We ran r2SCAN on KHfF5 (space group Immm) and found that its shortest Hf–F bond length is 1.96 Å and its shortest K–F bond length is 2.58 Å.

We ran r2SCAN on NaYPd6O8 (space group Pm-3) and found that its ω_p is 1.04 eV, its Fermi-surface rms average of v_F is 1.81 ×10⁵ m/s and its ρ_0λ product is 91.3 ×10⁻¹⁶ Ω m².

When K4Pu3ZrS8 (space group R-3m) is calculated with r²SCAN+rVV10, the shortest Zr–S bond length is 2.63 Å, the shortest Pu–S bond length is 2.80 Å and the shortest K–S bond length is 3.13 Å.

We ran r²SCAN+rVV10 on C14H16MnN2O6 (space group P21/c) and found that its b-axis hole effective mass is 15 m0.

When TiRhIrIn (space group I-4m2) is calculated with r2SCAN, the ε_2 at 3 eV excluding the intraband (Drude) term is 25 and the ε_2 at 5 eV excluding the intraband (Drude) term is 9.0.

We ran r2SCAN on Zr3NiIrAuZn3 (space group P-6) and found that its DOS at the Fermi level (SOC included) is 0.54 per eV per atom.

When K2Fe(TeO4)2·2H2O (space group P-1) is calculated with r²SCAN+U shifted to the HSE06 gap, the refractive index at 20° from [001] at a wavelength of 589 nm is 1.75, the index of refraction at 40° to the b-axis for a wavelength of 589 nm is 1.80 and the 589 nm refractive index along an indicatrix axis inclined at 36° to a is 1.90.

When IrPTe (space group Pbca) is calculated with r2SCAN, the Te 5p PDOS per atom integrated over occupied states is 4.0 and the barycentre of the filled part of the Te 5p band referenced to the valence band edge E_v is -3.98 eV.

We ran r²SCAN+rVV10 on BiIn2Se4 (space group Imma) and found that its product of resistivity and electron mean free path along the least favourable axis is 43.9 ×10⁻¹⁶ Ω m².

We ran r2SCAN on CoSbTe (space group P2/m) and found that its shortest Co–Te bond length is 2.50 Å and its shortest Co–Sb bond length is 2.56 Å.

When BaMg2Si (space group P4/nmm) is calculated with r2SCAN, the real part of the dielectric constant at a wavelength of 633 nm is 7.0 and the ε″(633 nm) is 23.

When CrRhPt2 (space group P4/mmm) is calculated with r2SCAN, the mean atomic volume is 14.3 Å^3/atom.

When NaV2O6H (space group C2/c) is calculated with r²SCAN shifted to the HSE06 gap, the refractive index n for 589 nm light polarised normal to (001) is 1.90, the refractive index n along [100] at λ = 589 nm is 2.00 and the real part of the refractive index for E ∥ b at 589 nm is 2.00.

We ran r²SCAN shifted to the HSE06 gap on CaHf7O15 (space group P1) and found that its index of refraction at 34° to the b-axis for a wavelength of 589 nm is 2.08, its 589 nm refractive index along an indicatrix axis inclined at 39° to a is 2.08 and its refractive index at 19° from [001] at a wavelength of 589 nm is 2.10.

When Mg6InSn12 (space group R-3) is calculated with r2SCAN, the In 5s PDOS per atom integrated over occupied states is 1.4, the occupied In 5s band center relative to the Fermi level is -5.43 eV, the In 5p PDOS per atom integrated over occupied states is 2.4, the occupied In 5p band center relative to the Fermi level is -4.35 eV, the Sn 5s PDOS per atom integrated over occupied states is 1.7 and the occupied Sn 5s band center relative to the Fermi level is -6.78 eV.

We ran r2SCAN on Ti4C2SbSe (space group P-6m2) and found that its ε_2 at 0.5 eV excluding the intraband (Drude) term is 53, its ε_2 at 0.75 eV excluding the intraband (Drude) term is 38, its ε_2 at 1 eV excluding the intraband (Drude) term is 37, its ε_2 at 1.25 eV excluding the intraband (Drude) term is 33, its ε_2 at 1.5 eV excluding the intraband (Drude) term is 24 and its ε_2 at 2 eV excluding the intraband (Drude) term is 16.